We ran r²SCAN on M'-TaLuO4 in P2/c (biaxial ε_∥ = -1.5%, (010) plane) and found that its distance from O to its farthest first-shell neighbor is 1.973 Å and its lattice strain perpendicular to the (010) planes is 1.707 %.
When moganite (SiO2) (uniaxial strain ε = +1.5% along [100]) is calculated with r²SCAN, the distance from O to its farthest first-shell neighbor is 1.623 Å and the average transverse strain is -0.092 %.
We ran HSE06+D3 on RuO4 in C2/c (biaxial ε_∥ = -1%, (001) plane) and found that its distance from O to its farthest first-shell neighbor is 1.670 Å and its lattice strain perpendicular to the (001) planes is 0.498 %.
When C6H16CoN10O8 in P-1 (biaxial ε_∥ = +3.6%, (001) plane) is calculated with HSE06+D3, the distance from O to its farthest first-shell neighbor is 1.264 Å.
When C6H7NO3 in P21/m is calculated with r2SCAN+D3(BJ), the distance from O to its farthest first-shell neighbor is 1.448 Å.
When FeSeO in P2_1/c (pressure: 15 GPa) is calculated with HSE, the distance from O to its farthest first-shell neighbor is 2.057 Å and the volumetric change is -7.967 %.
When orthorhombic perovskite InBiO3 in Pna2_1 is calculated with r²SCAN, the distance from O to its farthest first-shell neighbor is 2.527 Å.
We ran r2SCAN+D3(BJ) on C6H4Br2O2Se in Pc (pressure: 1.5 GPa) and found that its distance from O to its farthest first-shell neighbor is 1.445 Å and its volumetric change is -9.078 %.
We ran HSE06+D3 on C14H8O2 in P21/c (at 1.5 GPa) and found that its distance from O to its farthest first-shell neighbor is 1.224 Å and its volumetric change is -8.989 %.
We ran HSE06+D3 on SO2Cl2 in Fdd2 and found that its distance from O to its farthest first-shell neighbor is 1.408 Å.
When SnMg2O4 in C2/m (uniaxial strain ε = +1.5% along [100]) is calculated with r²SCAN, the distance from O to its farthest first-shell neighbor is 2.133 Å and the average transverse strain is -0.357 %.
When WHfO5 in C2/m (uniaxial strain ε = +0.5% along [001]) is calculated with r²SCAN, the distance from O to its farthest first-shell neighbor is 2.258 Å and the average transverse strain is -0.207 %.
We ran r²SCAN on TiRuBi2O6 in C2/m (pressure: 12 GPa) and found that its distance from O to its farthest first-shell neighbor is 1.977 Å and its volumetric change is -7.360 %.
We ran r²SCAN on CaCdCu4O6 in Pmm2 (-0.5% biaxial strain in the (001) plane) and found that its distance from O to its farthest first-shell neighbor is 2.010 Å and its lattice strain perpendicular to the (001) planes is 0.717 %.
We ran GGA-PBEsol on low-temperature orthorhombic NiLa2O4 (pressure: 5 GPa) and found that its distance from O to its farthest first-shell neighbor is 2.324 Å and its volumetric change is -3.067 %.
When Mg4La4N4SO3 in Cm (+1.5% biaxial strain in the (001) plane) is calculated with HSE, the distance from O to its farthest first-shell neighbor is 2.371 Å and the lattice strain perpendicular to the (001) planes is -2.067 %.
When C4H8N10O8 in P-1 (pressure: 6 GPa) is calculated with r2SCAN+D3(BJ), the distance from O to its farthest first-shell neighbor is 1.344 Å and the volumetric change is -16.02 %.
When H2V2O5 in C2/m (+2.4% biaxial strain in the (001) plane) is calculated with r²SCAN, the distance from O to its farthest first-shell neighbor is 1.788 Å and the lattice strain perpendicular to the (001) planes is 0.762 %.
When orthorhombic CuLa2O4 (uniaxial strain ε = -1.5% along [010]) is calculated with r²SCAN, the distance from O to its farthest first-shell neighbor is 2.745 Å and the average transverse strain is 0.539 %.
When C6H11Cl3O2 in P21/c (at 2 GPa) is calculated with HSE06+D3, the distance from O to its farthest first-shell neighbor is 0.992 Å and the volumetric change is -11.36 %.
When Cu2O in Imma (biaxial ε_∥ = +1%, (010) plane) is calculated with r²SCAN, the distance from O to its farthest first-shell neighbor is 1.864 Å and the lattice strain perpendicular to the (010) planes is -0.266 %.
When C6H14F2N2O10Sn2 in P-1 (pressure: 1 GPa) is calculated with r2SCAN+rVV10, the distance from O to its farthest first-shell neighbor is 1.274 Å and the volumetric change is -3.619 %.
When wadsleyite (Mg2SiO4) in Imma (pressure: 5 GPa) is calculated with r²SCAN, the distance from O to its farthest first-shell neighbor is 2.012 Å and the volumetric change is -2.663 %.
We ran r²SCAN on AuAgBa4O6 in Cmcm (pressure: 20 GPa) and found that its distance from O to its farthest first-shell neighbor is 2.078 Å and its volumetric change is -16.25 %.
We ran r²SCAN on calcium ferrite-type Al2CaO4 (pressure: 16 GPa) and found that its distance from O to its farthest first-shell neighbor is 1.925 Å and its volumetric change is -6.515 %.
We ran r²SCAN on orthorhombic CaZrO3 in Pnma (+1.6% uniaxial strain along [010]) and found that its distance from O to its farthest first-shell neighbor is 2.447 Å and its average transverse strain is -0.358 %.
We ran r²SCAN on BiTl2O5 in C2/c (uniaxial strain ε = -2.25% along [100]) and found that its distance from O to its farthest first-shell neighbor is 2.537 Å and its average transverse strain is 0.944 %.
When La2TaNbO8 in C2 (+0.8% biaxial strain in the (100) plane) is calculated with HSE, the distance from O to its farthest first-shell neighbor is 1.925 Å.
When InCuO in Cmme (at 7.5 GPa) is calculated with GGA-PBEsol, the distance from O to its farthest first-shell neighbor is 1.840 Å and the volumetric change is -16.42 %.
We ran HSE06+D3 on C2H5O3Re in P2_1/c (pressure: 6 GPa) and found that its distance from O to its farthest first-shell neighbor is 1.702 Å and its volumetric change is -22.72 %.
When BiNbO4 in C2/c (-0.75% biaxial strain in the (010) plane) is calculated with HSE, the distance from O to its farthest first-shell neighbor is 1.917 Å and the lattice strain perpendicular to the (010) planes is 0.690 %.
When CH3N3O2Se in P-1 is calculated with r2SCAN+D3(BJ), the distance from O to its farthest first-shell neighbor is 1.613 Å.